Computed values

At the DD-PBE0 on HSE06 geometries level, the Au<sub>Si</sub>-Mn<sub>i</sub> complex in diamond cubic Si (charge +1, spin 3/2, about C3v symmetry, nucleus: Si with 4 Si at 2.34 to 2.35 Å, 4.84 Å from the atom with the most spin, mean of 3 alike) (remark: may be spin-contaminated; sensitive to the k-mesh) shows a N↑ − N↓ in the atom's Voronoi cell of 0.018 electrons.
According to HSE06 on r2SCAN+rVV10 geometries, Hf-doped wurtzite Zn<sub>0.67</sub>Mg<sub>0.33</sub>O with Hf on 4.17% of cation sites and charge-compensating vacancies on 4.17% of cation sites (unstressed, disorder represented by a single Zn<sub>28</sub>Mg<sub>16</sub>Hf<sub>2</sub>O<sub>48</sub> quasirandom cell) (remark: this method missed its lab check) has a calculated band gap (counting any defect levels) of 3.28 eV.
According to HSE06 hybrid DFT, a-In-Zn-O (In:Zn = 1:3) containing an O_i defect (mean over 4 sites with 4 Zn around the defect's anion) (remark: a learned potential made the glass; not checked against measurements; it may sooner change its charge at some sites; a lower hop is often missed) has a lowest single-hop barrier (charge -2, the spare oxide ion moves on) of 0.62 eV.
According to r2SCAN+rVV10, the reaction Si-C + CH3OH → Si-OCH3 + H-C of one molecule with one Si-C bond in amorphous silicon oxycarbide with 9% C and no H (modelled as Si42C10O64) (mean over 3 typical bonds) (remark: barely checked against measurements; the glass is a bond-switching model; probably about 0.2 eV too low, to judge by coupled cluster on molecules; at some sites it includes the molecule's move from another atom, where it may react more easily) has a reaction barrier measured from the molecule's most stable state beside the bond of 3.42 eV.